Simulation summary

Compound & Space group & Theory & La 5d contribution to N(EF) in states per eV per La atom & La 4f contribution to N(EF) in states per eV per La atom & Ru 4d contribution to N(EF) in states per eV per Ru atom & Zn 3d contribution to N(EF) in states per eV per Zn atom \\
\hline
La8RuZn2 & C2/m & r²SCAN & 1.10 & 0.12 & 0.46 & 0.018 \\